Computed values

compound; symmetry; method; remark; result
tetragonal GaZnIr2; P4/mmm; DFT-r2SCAN; -; "elastic stiffness constant C11 370 GPa; elastic stiffness constant C12 182 GPa; elastic stiffness constant C13 180 GPa; elastic stiffness constant C33 358 GPa; elastic stiffness constant C44 118 GPa; elastic stiffness constant C66 119 GPa"
Co2Ru2Ir5; P-1; DFT-r2SCAN; -; "elastic stiffness constant C24 1.7 GPa; elastic stiffness constant C25 45.3 GPa; elastic stiffness constant C26 1.3 GPa; elastic stiffness constant C34 7.2 GPa; elastic stiffness constant C35 -14.4 GPa; elastic stiffness constant C36 -3.3 GPa"
UAl3C3; P63/mmc; DFT-r2SCAN; -; "elastic stiffness constant C11 342 GPa; elastic stiffness constant C12 90.7 GPa; elastic stiffness constant C13 85.5 GPa; elastic stiffness constant C33 324 GPa; elastic stiffness constant C44 143 GPa"
monoclinic GeAsP; P2_1; r²SCAN+rVV10; -; "elastic stiffness constant C44 28.0 GPa; elastic stiffness constant C55 26.6 GPa; elastic stiffness constant C66 62.1 GPa; elastic stiffness constant C15 -0.4 GPa; elastic stiffness constant C25 0.5 GPa; elastic stiffness constant C35 0.9 GPa"
hexagonal LaHBr2; P6_3/mmc; r²SCAN+rVV10; -; "elastic stiffness constant C11 84.4 GPa; elastic stiffness constant C12 20.8 GPa; elastic stiffness constant C13 8.3 GPa; elastic stiffness constant C33 26.4 GPa; elastic stiffness constant C44 7.3 GPa"
monoclinic SnZn2Mg8; C2/m; DFT-r2SCAN; -; elastic stiffness constant C46 1.5 GPa
tetragonal MnCr8; I4/mmm; DFT-r2SCAN; -; "elastic stiffness constant C11 214 GPa; elastic stiffness constant C12 10.3 GPa; elastic stiffness constant C13 3.1 GPa; elastic stiffness constant C33 265 GPa; elastic stiffness constant C44 105 GPa; elastic stiffness constant C66 104 GPa"
monoclinic Mn2Zr2C3; C2/m; DFT-r2SCAN; -; "elastic stiffness constant C11 328 GPa; elastic stiffness constant C12 78.8 GPa; elastic stiffness constant C13 80.7 GPa; elastic stiffness constant C22 333 GPa; elastic stiffness constant C23 36.3 GPa; elastic stiffness constant C33 333 GPa"
monoclinic PtCa2Ge2; C2/m; DFT-r2SCAN; -; elastic stiffness constant C46 10.9 GPa
monoclinic Er3Si3O10F; P2_1/c; DFT-r2SCAN; -; elastic stiffness constant C46 -16.8 GPa
tetragonal ZnY2Si2; P4/mbm; DFT-r2SCAN; -; "elastic stiffness constant C11 110 GPa; elastic stiffness constant C12 64.0 GPa; elastic stiffness constant C13 69.0 GPa; elastic stiffness constant C33 165 GPa; elastic stiffness constant C44 92.3 GPa; elastic stiffness constant C66 72.2 GPa"
monoclinic Ca2Sb2O2Se3; C2/m; DFT-r2SCAN; elastically unstable; elastic stiffness constant C46 -13.5 GPa
tetragonal Mg4YLa3; P4/mmm; DFT-r2SCAN; -; "elastic stiffness constant C11 49.2 GPa; elastic stiffness constant C12 31.0 GPa; elastic stiffness constant C13 29.4 GPa; elastic stiffness constant C33 48.2 GPa; elastic stiffness constant C44 36.5 GPa; elastic stiffness constant C66 42.3 GPa"
monoclinic RhK3Cl6; P2_1/c; r²SCAN+rVV10; -; "elastic stiffness constant C11 42.4 GPa; elastic stiffness constant C12 19.8 GPa; elastic stiffness constant C13 15.2 GPa; elastic stiffness constant C22 34.9 GPa; elastic stiffness constant C23 15.8 GPa; elastic stiffness constant C33 38.9 GPa"
monoclinic Au6PdMg2; C2/m; DFT-r2SCAN; -; "elastic stiffness constant C11 163 GPa; elastic stiffness constant C12 119 GPa; elastic stiffness constant C13 108 GPa; elastic stiffness constant C22 154 GPa; elastic stiffness constant C23 119 GPa; elastic stiffness constant C33 167 GPa"
Mg3PtAu; Fmmm; DFT-r2SCAN; elastically unstable; "elastic stiffness constant C44 29.0 GPa; elastic stiffness constant C55 -28.2 GPa; elastic stiffness constant C66 7.4 GPa"